[rev-vdW-DF2] NH₃* → NH₂* + H* on Cp-precovered Ru(0001) (1.3 Cp/nm²), slab area 1.59 × 10⁻¹⁴ cm² per cell (remark: not checked against measurements): reaction energy (each species adsorbed separately) = -0.28 eV
[r²SCAN+rVV10//rev-vdW-DF2] SiClF₂_ads → SiF₂_ads + Cl_ads on silicon-terminated CoSi₂(111) (remark: not checked against measurements): reaction energy (each species adsorbed separately) = 0.11 eV
[r²SCAN+rVV10] bare molybdenum(110), reaction Ru(tmm)(CO)3 → C7H5O3Ru* + H* (by C-H scission; Ru(tmm)(CO)3 = tricarbonyl(trimethylenemethane)ruthenium) at a full inhibitor layer of ethanol (bound by EtOH → C2H5O* + ½ H2; 5.9 per nm²), less one molecule per cell,, 1.54 nm² of surface per supercell (remark: not checked against measurements; the inhibitors move aside, over an unknown barrier; the reference layer relaxed to a lower form): reaction energy (from the separated reactants to the adsorbed products) = -0.66 eV
[optB88-vdW//r²SCAN+rVV10] amorphous Si3N4 with 4.3 NH2 and 4.3 NH per nm², reaction [C5H7O2]* + WF6 → F* + [C5H7O2]WF5 at a full inhibitor layer of acetylacetone (enol) (bound by Hacac + NH2* → C5H7O2* + NH3; 3.4 per nm²), 1.16 nm² cell (remark: not checked against measurements; its edge-sharing tetrahedra may be unusually reactive; one patch of a glass that a learned potential made; the slab has a lower form): reaction energy (from the separated reactants to the adsorbed products) = -0.70 eV, reaction energy (from the separated reactants to the separated products) = 0.02 eV
[RPBE//rev-vdW-DF2] reaction of Pt(CH₃)* with H* to form Pt* and CH₄* on Si-terminated PtSi(011) (cell with b < a < c) (remark: this method puts whole depositions too far uphill): reaction energy (each species adsorbed separately) = 0.73 eV
[RPBE//rev-vdW-DF2] H loss from adsorbed CH₃CH₂CH to give CH₃CH₂C* and H* on β-Mo₂N(001) with Mo/N termination (remark: not checked against measurements): reaction energy (each species adsorbed separately) = -0.52 eV
[rev-vdW-DF2//r²SCAN+rVV10] amorphous Ta₂O₅ surface bearing 4.7 OH groups per nm², reaction [C6H6N]* + MoCl5 → Cl* + [C6H6N]MoCl4 at a full inhibitor layer of aniline (bound by aniline + OH* → C6H6N* + H2O; 3.9 per nm²), less one molecule per cell,, 1.27 nm² of surface per supercell (remark: not checked against measurements; one patch of a glass that a learned potential made; the separated products may be too high; the slab has a lower form): reaction energy (from the separated reactants to the separated products) = -0.32 eV
[r²SCAN+rVV10//rev-vdW-DF2] surface reaction SiH₂N(C(CH₃)(NCH₃))(CH₃)(ads) → Me-amd(ads) + SiH₂(ads) on CoSi(100) (Co/Si termination), Me-amd: N,N'-dimethylacetamidinate (remark: not checked against measurements; the slab's lower magnetic state isn't used): reaction energy (each species adsorbed separately) = -0.35 eV
[RPBE//rev-vdW-DF2] the reaction AlHI* → AlI* + H* on Al/Rh-terminated RhAl(110) (remark: this method puts whole depositions too far uphill; a bond is so stretched that an adsorbate may be little more than its pieces): reaction energy (each species adsorbed separately) = -0.12 eV
[rev-vdW-DF2] the reaction CH2NH2* → CH2* + NH2* on Si-terminated NbSi2(10-12) (remark: not checked against measurements): reaction energy (each species adsorbed separately) = -0.95 eV
[optB88-vdW//rev-vdW-DF2] SiH₄* → SiH₃* + H* on Si-terminated C54-TiSi₂(111) with 8.8 Br/nm² preadsorbed, slab area 1.36 × 10⁻¹⁴ cm² per cell (remark: not checked against measurements; the surface itself rearranges; the layer rearranges into a lower form than its reference; an adsorbed state may be short-lived; the layer has a lower arrangement that the search missed; the search may have missed a lower arrangement of the layer; may include a further rebuilding of the surface; the layer is metastable): reaction energy (each species adsorbed separately) = 0.37 eV
[HSE06-D3(BJ)//r²SCAN+rVV10] amorphous SiO2 with 4.1 OH per nm², reaction O-H* + HfCpCl3 → O-Hf(C5H5)Cl2* + HCl (HfCpCl3 = trichloro(cyclopentadienyl)hafnium), 1.45 nm² cell (remark: not checked against measurements; one patch of a glass that a learned potential made; the slab has a lower form): reaction energy (from the separated reactants to the adsorbed products) = -0.95 eV, reaction energy (from the separated reactants to the separated products) = -0.58 eV, desorption energy of the gaseous product = 0.37 eV
[RPBE//r²SCAN+rVV10] bare Cu(111), reaction BuNH2 → C4H10N* + H* (by N-H scission; BuNH2 = butylamine), 0.88 nm² cell (remark: not checked against measurements): reaction energy (from the separated reactants to the adsorbed products, with the surface annealed) = 0.85 eV
[r²SCAN+rVV10] otherwise clean (2×1)-Si(001) with a lone C atom right below the active site, reaction PH2* → PH* + H* (decomposition of an adsorbed fragment; the group's H moves to a surface Si atom that is three or more bonds from its site, and its P atom bonds to a surface Si atom that is two bonds from its site) at the two atoms of one dimer (Si-PH2 and Si-H), slab model with a 2.36 nm² lateral cell (remark: not checked against measurements; the initial surface has a lower form): reaction energy = -1.49 eV, reaction energy (to the product, at the best site found) = -1.54 eV
[r²SCAN+rVV10] clean germanium (001) surface with a 2×1 reconstruction, reaction SiH3CH3(g) → SiH2CH3* + H* (dissociative adsorption; SiH2CH3 goes to the Ga atom and H to the Ge atom) at the two atoms of one dimer (bare Ge and bare Ga), slab model with a 2.56 nm² lateral cell (remark: not checked against measurements; one fragment hasn't reached its own site; other bonds change too): reaction energy (from the separated reactants to the product) = -0.04 eV
[HSE06-D3(BJ)//r²SCAN+rVV10] AlN(0001), with NH2 on three in four of the top Al atoms and NH3 on the rest, reaction Mo(cht)(CO)3 → Mo(cht)(CO)2* + CO (Mo(cht)(CO)3 = tricarbonyl(cycloheptatriene)molybdenum), 1.00 nm² cell (remark: not checked against measurements; the polar slab has an unscreened field): reaction energy (from the separated reactants to the adsorbed products) = 0.47 eV, reaction energy (from the separated reactants to the separated products) = 0.69 eV, desorption energy of the gaseous product = 0.22 eV
[RPBE//rev-vdW-DF2] CH₃C* → CH₃* + C* on Al/Ir-terminated IrAl(110) (remark: not checked against measurements): reaction energy (each species adsorbed separately) = 1.45 eV
[PBE0-D3(BJ) on r²SCAN+rVV10 geometries] porous organosilicate glass (SiCOH) with two methyl groups to three Si (modelled as Si27C18O45H54), reaction Si-CH3 + H2O → Si-OH + CH4 of one molecule with one Si-CH3 bond, at one 1.84 Å bond picked as typical, with the attacked Si bonded to 3 O and 1 C, and the leaving C to 3 H and 1 Si at angles of 111°, 111° and 111° to the bond (remark: the same calculation in r2SCAN+rVV10 missed its lab check on reaction energies; the glass is a bond-switching model): reaction energy (from the free gas and the empty glass, with the by-product removed to the gas, negative if favourable) = -1.01 eV
[rev-vdW-DF2] Al–I bond cleavage in Al(CH₃CH(CH₂)CH₃)2I* to give Al(CH₃CH(CH₂)CH₃)2* and I* on the Al-terminated (110) surface of Al₃Ti (remark: this method puts whole depositions too far uphill): reaction energy (each species adsorbed separately) = -0.15 eV
[r²SCAN+rVV10] bare tungsten(110), reaction [C2H5S]* + HfCl4 → Cl* + [C2H5S]HfCl3* at a full inhibitor layer of diethyl sulfide (bound by Et2S → C2H5S* + C2H5*; 2.7 per nm²), 1.48 nm² of surface per supercell (remark: not checked against measurements; the separated products may be too high): reaction energy (from the separated reactants to the separated products) = 1.66 eV
[rev-vdW-DF2//r²SCAN+rVV10] wurtzite CoO(0001) with 5.7 bridging OH per nm² (a model of native cobalt oxide), reaction OH* + BuSH → SBu* + H2O (BuSH = butanethiol), 1.40 nm² of surface per supercell (remark: not checked against measurements; this method nearly closes the oxide's gap): reaction energy (from the separated reactants to the adsorbed products) = -1.15 eV, reaction energy (from the separated reactants to the separated products) = -0.60 eV, desorption energy of the gaseous product = 0.55 eV
[r²SCAN+rVV10//rev-vdW-DF2] decomposition SiF₃I* → SiF₂I* + F* over Si-terminated IrSi(011), indexed with b < a < c (remark: not checked against measurements): reaction energy (each species adsorbed separately) = -1.81 eV
[r²SCAN+rVV10//rev-vdW-DF2] bond-breaking step that turns adsorbed CH₂NC(CH₃)NCH into adsorbed CHNC(CH₃)NCH plus hydrogen adatom on Al/Co-terminated CoAl(110) (remark: not checked against measurements; the slab's lower magnetic state isn't used): reaction energy (each species adsorbed separately) = -0.43 eV
[r²SCAN+rVV10//rev-vdW-DF2] elementary step SiBr₃* → SiBr₂* + Br* on Si-terminated MoSi₂(101̄1) (hexagonal phase) (remark: not checked against measurements; the surface itself rearranges): reaction energy (each species adsorbed separately) = -0.99 eV
[ωB97M-V//r²SCAN+rVV10] amorphous Al₂O₃ surface bearing 7.2 OH groups per nm², reaction O-H* + IiPr → O* and (IiPr·H)* (IiPr = 1,3-diisopropylimidazol-2-ylidene), 2.22 nm² of surface per supercell (remark: not checked against measurements; one patch of a glass that a learned potential made; the path is probably at a poor site; the slab has a lower form): reaction energy (from the separated reactants to the adsorbed products) = -1.88 eV
[RPBE//rev-vdW-DF2] reaction AlCpI2* → AlI2* + (Cp)* on Al-terminated Al3Ta(110) (remark: this method puts whole depositions too far uphill): reaction energy (each species adsorbed separately) = 0.04 eV
[optB88-vdW//rev-vdW-DF2] H loss from cyclic CH(SiH)CHCHCHCH* to cyclic CH(Si)CHCHCHCH* and adsorbed H on Si-terminated TaSi₂(101̄2) (remark: not checked against measurements): reaction energy (each species adsorbed separately) = -0.21 eV
[ωB97M-V//r²SCAN+rVV10] otherwise unpassivated GaN(101̄0) surface, reaction CH3* → CH2* + H* (decomposition of an adsorbed fragment; the group's H moves to a surface N atom that is three or more bonds from its site, and its C atom bonds to a surface Ga atom that is two bonds from its site) at two bonded surface atoms (Ga-CH3 and N-H), slab model with a 1.32 nm² lateral cell (remark: not checked against measurements): reaction energy = 0.17 eV
[rev-vdW-DF2] reaction chain-C6* → 2 CCC* on Al-terminated γ-TiAl(110), chain-C6: a chain of bare carbon atoms (remark: not checked against measurements): reaction energy (each species adsorbed separately) = -0.53 eV
[rev-vdW-DF2] CH₂C_ads → CHC_ads + H_ads on silicon-terminated NiSi₂(111) (remark: not checked against measurements): reaction energy (each species adsorbed separately) = 0.66 eV
[optB88-vdW//rev-vdW-DF2] the reaction CH3CH2CHC* → CH3CHCHC* + H* on Ni/Si-terminated NiSi(111) (remark: not checked against measurements): reaction energy (each species adsorbed separately) = 0.06 eV
[r²SCAN+rVV10//rev-vdW-DF2] elementary step Ir(CH₂CHCH₂)(CO)* + * → Ir(CH₂CHCH₂)* + CO* on Ir(111) (remark: this method puts whole depositions too far uphill): reaction energy (each species adsorbed separately) = -0.19 eV